Simulation summary

r²SCAN+rVV10 gives the reaction PH3(g) → PH2* + H* (dissociative adsorption) at the two atoms of one dimer (bare Si and bare Si) on 3C-SiC(001)-2×1 with H on all other surface sites (1.52 nm² cell) a transition-state interatomic distance of the P–Si bond made in the reaction of 2.28 Å, a transition-state interatomic distance of the H–Si bond made in the reaction of 2.23 Å, a transition-state interatomic distance of the P–H bond broken in the reaction of 1.54 Å and a lower bound on the TS imaginary frequency of 780 cm^-1.